DFT results

r2SCAN molecular dynamics gives the recoil ejection of RuCl from the surface of surface obtained by adding 4.0 Cl atoms per nm² to bare Ru(0001) (kick along the outward normal to the group fragment of 1 Ru and 1 Cl as a whole with ligands that it shared with its neighbours, which has 9 Ru-Ru and 2 Cl-Ru bonds to the surface and whose Ru lies 1.95 Å below the highest atom, 0.76 nm² cell at 0 K, one trajectory after a recoil of 9.425 eV) a force pulling the fragment of 1 Ru and 1 Cl back (at 154.68 fs) of 1.10 eV/Å, a force pulling the fragment of 1 Ru and 1 Cl back (at 199.32 fs) of 0.62 eV/Å and a force pulling the fragment of 1 Ru and 1 Cl back (at 257.37 fs) of 0.33 eV/Å.